crystal  symmetry  case  theory  remark  result
rhodium monosilicide  P2_13  freestanding [110]-oriented nanowire, 0.59 nm in diameter,, 14-atom Rh7Si7 repeat unit  RPBE on rescaled r²SCAN geometries  not checked against measurements  energy per atom relative to the bulk crystal at 0 K 0.950 eV atom⁻¹; effective surface energy γ_eff at 0 K (excess energy per nominal area) 1.70 J m⁻²
elementary step CH2CNC* + * → CH2C* + CN* on Ir(111)  -  -  rev-vdW-DF2  this method missed its lab check  Ea from the adsorbed reactant 0.64 eV
bare Ru(0001)  -  reaction [C5H6O2]H* + Hf(MeCp)2Me(OMe) → [C5H6O2]Hf(MeCp)2(OMe)* + CH4 (Hf(MeCp)2Me(OMe) = methoxo(methyl)bis(methylcyclopentadienyl)hafnium) at a full inhibitor layer of acetylacetone (enol) (bound by Hacac → C5H7O2* + ½ H2; 2.5 per nm²), 1.57 nm² cell, gas at 10 Pa  transition-state theory on optB88-vdW//r²SCAN+rVV10  not checked against measurements; with estimated vibrations  activation energy for reaction out of the adsorbed state from the Arrhenius equation at 250 °C 1.08 eV; decadic logarithm of the rate coefficient in s⁻¹ for reaction out of the adsorbed state at 250 °C 0.1; log10 of the rate constant of the reverse reaction in s⁻¹ at 250 °C -6.5; Ea,des of the gaseous product at 250 °C (Arrhenius) 0.49 eV; 250 °C desorption rate constant of the gaseous product, as log10(k/s⁻¹) 10.6; lg of the reactive collision probability at the surface at 250 °C -8.2
the gas-phase dissociation SnOBr2⁻ → SnOBr⁻ + Br  -  -  ωB97M-V//ωB97X-D3(BJ)  not checked against measurements  ΔE_diss(0 K) 2.01 eV
gaseous GaMe(vinyl)  -  name: methyl(vinyl)gallium  binary-encounter-Bethe (BEB) theory on Hartree-Fock orbitals with an ωB97M-V threshold  not checked against measurements  total electron ionization cross section at 8 eV 0.165 Å²; total electron ionization cross section at 10 eV 0.521 Å²; total electron ionization cross section at 12 eV 1.23 Å²; total electron ionization cross section at 15 eV 2.41 Å²; total electron ionization cross section at 20 eV 4.87 Å²; total electron ionization cross section at 30 eV 8.20 Å²
freestanding (101)-oriented HfO2 thin film 8 cation layers thick, cut from the ferroelectric orthorhombic Pca2_1 phase  -  polar axis along c, 4 H2O adsorbed on each surface per 36 Å² cell  r²SCAN+rVV10  not checked against measurements; includes the effect of the field from its faces' net charge; it may have no barrier to the lower form; only metastable  slab energy in excess of the bulk crystal and free H2O at 0 K, divided by the total area of both surfaces -0.286 J m⁻²; energy above the monoclinic bulk (space group P21/c), with H2O referenced to the free molecule at 0 K -36.4 meV per cation; energy relative to the most stable structure found for this film 4 meV per cation
oxygen vacancy near the a-Al2O3/a-InGaZn4O7 interface  -  0.7 Å into the amorphous Al2O3 from interface 1, total charge +1, reaction: H in the O vacancy → the vacancy + H on a nearby anion  HSE06 + transition-state theory with a kT/h prefactor  one path at one site in one model; not checked against measurements  order of magnitude, log10(k/s⁻¹), of the forward rate with zero-point vibrational energy correction at 125 °C -8.4; order of magnitude, log10(k/s⁻¹), of the forward rate with zero-point vibrational energy correction at 400 °C 0.6
reaction CuI* + H* → Cu* + HI* on Al-terminated θ-CuAl2(001)  -  -  harmonic transition-state theory on rev-vdW-DF2  this method missed its lab check on barriers; a lower path, on which other bonds change too, may exist; only an estimate, as no saddle converged  log10 of the forward rate constant in s⁻¹ at 200 °C, per site at unit coverages -6.1; log10 of the forward rate constant in s⁻¹ at 300 °C, per site at unit coverages -2.8; log10 of the forward rate constant in s⁻¹ at 400 °C, per site at unit coverages -0.4
RuAl(110) + 12.0 Cl/nm² (adsorbed on the bare surface)  -  A = 1.00 nm² per surface cell  r²SCAN+rVV10  a rebuilt layer, which a real surface needn't reach; r2SCAN+rVV10's magnetism here may be an artefact; this method missed its lab check on level shifts  work function Φ 6.73 eV; modification-induced work function change, ΔΦ 1.90 eV
ZrO2 in the tetragonal P42/nmc structure with Ga replacing 6.25% of the cations, charge-balanced by vacancies on 1.56% of the O sites  -  epitaxially strained to the (111) plane of the polar phase at +2% biaxial strain, in its own lowest-energy orientation, single Zr30Ga2O63 SQS  r²SCAN+rVV10  the tetragonal cell is distorted, and is tetragonal only on average  effective coordination number of Ga 4.1; average bond length of Ga 1.903 angstrom; effective coordination number of Zr 6.3; average bond length of Zr 2.140 angstrom; effective coordination number of O 3.1; average bond length of O 2.122 angstrom
In-Ga-O in the amorphous phase (In:Ga at. ratio 1:1)  -  In atom (bonded to 6 O; 3.87 Å from the defect) at an O vacancy (charge +2; the missing O was bonded to 2 In and 1 Ga; nearest metals Ga at 2.5 Å, In at 2.5 Å, In at 2.6 Å, Ga at 2.7 Å and In at 3.4 Å)  r²SCAN  such values missed their lab check, which had only other elements; a learned potential made the glass  ¹¹⁵In nuclear quadrupole coupling constant (C_Q) 94 MHz; quadrupole asymmetry parameter η 0.55
amorphous Al2O3 with 7.2 OH/nm²  -  reaction Mo(CO)6 → Mo(CO)5* + CO at a full inhibitor layer of trichloro(propyl)silane (bound by Si(nPr)Cl3 + H* → SiC3H7Cl2* + HCl; 2.7 per nm²), less one molecule per cell,, surface cell area 1.11 nm², p = 10 Pa  transition-state theory on rev-vdW-DF2//r²SCAN+rVV10  not checked against measurements; an unconfirmed saddle; one patch of a glass that a learned potential made; the separated products may be too high; the slab has a lower form; with estimated vibrations  log10 of the net rate per site in s⁻¹ at 150 °C, ignoring competing reactions -11.8; log10 of the net rate per site in s⁻¹ at 250 °C, ignoring competing reactions -9.7; log10 of the net rate per site in s⁻¹ at 350 °C, ignoring competing reactions -8.2
SiO2 in the amorphous state  -  reaction Si-O + H2O → Si-OH + H-O of one molecule with one Si-O bond, product state for one 1.61 Å Si–O bond chosen for a low-energy transition state, attacked Si bonded to 4 O, leaving O bonded to 2 Si with a bond angle of 132°  r²SCAN+rVV10  a learned potential made the glass  net charge on the attacked Si by Bader partitioning 3.24 e; leaving O Bader charge -1.50 e; partial charge (Bader) on the molecule's O -1.46 e; Bader effective charge of the H atom that undergoes transfer 0.68 e
Si(001)-(2×1):Cl surface with SB steps of the rebonded type, bare only at the reaction site  -  reaction CH3* + H* → CH4(g) (recombinative desorption) at two neighbouring rebonded atoms at a step's foot (Si-CH3 and Si-H), lateral cell area of 4.73 nm²  rev-vdW-DF2//r²SCAN+rVV10  not checked against measurements; a state with two lone dangling bonds may have a lower, spin-polarized form  overall reaction energy, products separated 2.17 eV; reaction energy, final state = products on the surface before desorption 2.03 eV; energy of desorption of the gaseous product 0.14 eV
SrTiO3–SrZrO3 perovskite superlattice with (001) orientation  -  1 and 1 cation planes in turn, stress-free, space group Pc, pseudocubic axes a ≤ b  PBEsol on r²SCAN+rVV10 geometries  this method missed its lab check  clamped-ion permittivity ε∞,a 5.12; high-frequency dielectric constant along b 5.12; optical-frequency dielectric constant for E ∥ c 5.29
Pb1 Pt1  P6_3/mmc  relaxed using the r2SCAN functional  r²SCAN + spin-orbit coupling  -  mean Fermi velocity vF 8.78 ×10⁵ m/s
cyclo[C(CH3)CH2CH2CH2CH] adsorbed on Sc/Si-terminated ScSi(010) (axes c < a < b)  -  -  rev-vdW-DF2  the program warned about an electronic state  vibrational zero-point energy change accompanying adsorption -0.01 eV; net charge of the adsorbed species by Bader analysis -0.23 e; adsorption-induced work function change at a coverage of one adsorbate per 1.16 nm² -0.45 eV; highest unscaled harmonic adsorbate frequency ω_max 3016 cm-1
EI fragmentation Ru(C2H4)(CO) + e⁻ → [CO]⁺ + Ru(C2H4) + 2e⁻ (gas phase)  -  -  B2GP-PLYP-D3(BJ)//ωB97X-D3(BJ)  not checked against measurements; a ground state's spin is unsure  thermochemical threshold at 0 K 16.36 eV
gaseous OsCp⁻  -  triplet, anion of: (cyclopentadienyl)osmium  ωB97X-D3(BJ)  a ground state's spin is unsure  Os partial atomic charge (Hirshfeld) -0.43 e; Hirshfeld charge on the Cp ligand -0.57 e; Hirshfeld spin population on the Os atom 1.73; Hirshfeld α − β electron population of the cyclopentadienyl ligand 0.27
Si–O bond cleavage by aqueous F⁻ in Si(OH)3-OGe(OH)3 (a cluster model of SiGe oxide)  -  with 3 extra explicit water molecules and 1 M etchant, via an associative route  ωB97M-V/SMD//B3LYP-D4  this method missed its lab check  Gibbs energy of activation at 25 °C taken as the largest increase from the reactants or any preceding minimum 50.6 kJ/mol; log10(k_Eyring/s⁻¹) per bond at 25 °C with 1 mol/L etchant 3.9; log10 k_Eyring (second order, per bond, k in L mol⁻¹ s⁻¹, dilute limit, 25 °C) 3.9
6.25 cat.% Sr-doped monoclinic (P21/c) HfO2 with charge-compensating vacancies on 3.12% of the oxygen sites and the dopants filling consecutive cation planes perpendicular to the c axis of the polar phase  -  no applied stress or strain, modeled with a Hf30Sr2O62 cell  LDA  not checked against measurements  short lattice constant of the pseudocubic cell 5.095 angstrom; intermediate pseudo-cubic cell parameter 5.150 angstrom; longest edge of the pseudocubic cell 5.228 angstrom
dimolybdenum nitride  I4_1/amd  freestanding [100]-oriented nanowire, 0.46 nm in diameter,, 6-atom Mo4N2 repeat unit, axial transport at 300 K  PBEsol + non-self-consistent spin-orbit coupling on rescaled r²SCAN geometries  not checked against measurements; run without spin, though it may be magnetic  ballistic-limit conductance (chemical potential shift Δμ = -0.2 eV) 2.93 G₀; ballistic-limit conductance (chemical potential shift Δμ = -0.1 eV) 2.77 G₀; ballistic-limit conductance (chemical potential shift Δμ = +0.1 eV) 2.02 G₀; ballistic-limit conductance (chemical potential shift Δμ = +0.2 eV) 2.00 G₀
oxygen interstitial in a-InGaZnO4  -  at a site where it rests at charge 0 as a peroxide ion, with O bonded to Ga at 1.86 Å, Ga at 2.25 Å, and O bonded to Zn at 1.92 Å, Fermi level at the conduction band minimum, against ½O2  r²SCAN  a learned potential made the glass; not checked against measurements, and a related check on crystals missed; a single hole may be bound too weakly; one site in one model; includes a lasting rearrangement of the glass  defect formation energy E^f[X^q] for q = -1 -0.41 eV
gallium monoarsenide  -  Mo_i defect  G0W0@r²SCAN + r²SCAN relaxation energies  a lower state may be missing; spin-orbit coupling matters here, and is left out; less sure for a partly filled d or f shell; not converged with the cell's size; not checked against measurements  trap level Et − Ev (1+/0) 0.82 eV